DFT results

AgAs3S5 [C2/m] by r2SCAN meta-GGA -> mean atoms-in-molecules (AIM) charge on Ag 0.48 e, mean atoms-in-molecules (AIM) charge on As 0.90 e, mean atoms-in-molecules (AIM) charge on S -0.63 e
ordered Rb0.75K0.25I [P2/c] by r2SCAN+rVV10 -> mean atoms-in-molecules (AIM) charge on Rb 0.82 e, mean atoms-in-molecules (AIM) charge on K 0.84 e, mean atoms-in-molecules (AIM) charge on I -0.82 e
YAu2Sb [I4/mmm] by r2SCAN meta-GGA -> mean atoms-in-molecules (AIM) charge on Y 1.77 e, mean atoms-in-molecules (AIM) charge on Au -0.75 e, mean atoms-in-molecules (AIM) charge on Sb -0.27 e
MgV2O4 [Cm] by r2SCAN+U -> mean atoms-in-molecules (AIM) charge on Mg 1.75 e, mean atoms-in-molecules (AIM) charge on V 1.93 e, mean atoms-in-molecules (AIM) charge on O -1.40 e
Sr3O2F [Cmcm] by r2SCAN meta-GGA -> mean atoms-in-molecules (AIM) charge on Sr 1.35 e, mean atoms-in-molecules (AIM) charge on O -1.57 e, mean atoms-in-molecules (AIM) charge on F -0.91 e
K3Re2OBr10 [I422] by r2SCAN+rVV10 -> mean atoms-in-molecules (AIM) charge on K 0.86 e, mean atoms-in-molecules (AIM) charge on Re 1.75 e, mean atoms-in-molecules (AIM) charge on O -0.89 e, mean atoms-in-molecules (AIM) charge on Br -0.52 e
Heusler DyPd2In by r2SCAN meta-GGA -> mean atoms-in-molecules (AIM) charge on Dy 1.62 e, mean atoms-in-molecules (AIM) charge on Pd -0.93 e, mean atoms-in-molecules (AIM) charge on In 0.24 e
LiTl2Cl3 [Pnma] by r2SCAN+rVV10 -> mean atoms-in-molecules (AIM) charge on Li 0.90 e, mean atoms-in-molecules (AIM) charge on Tl 0.74 e, mean atoms-in-molecules (AIM) charge on Cl -0.79 e
LaMg2AuGa [I4mm] by r2SCAN meta-GGA -> mean atoms-in-molecules (AIM) charge on La 1.51 e, mean atoms-in-molecules (AIM) charge on Mg 1.44 e, mean atoms-in-molecules (AIM) charge on Au -2.43 e, mean atoms-in-molecules (AIM) charge on Ga -1.96 e
Sr3Mg3Zn8 [Immm] by r2SCAN meta-GGA -> mean atoms-in-molecules (AIM) charge on Sr 1.31 e, mean atoms-in-molecules (AIM) charge on Mg 0.95 e, mean atoms-in-molecules (AIM) charge on Zn -0.85 e
YMgPt4 [F-43m] by r2SCAN meta-GGA -> mean atoms-in-molecules (AIM) charge on Y 1.81 e, mean atoms-in-molecules (AIM) charge on Mg 1.58 e, mean atoms-in-molecules (AIM) charge on Pt -0.85 e
Sm3Au3Sb4 [I-43d] by r2SCAN+rVV10 -> mean atoms-in-molecules (AIM) charge on Sm 1.66 e, mean atoms-in-molecules (AIM) charge on Au -1.11 e, mean atoms-in-molecules (AIM) charge on Sb -0.42 e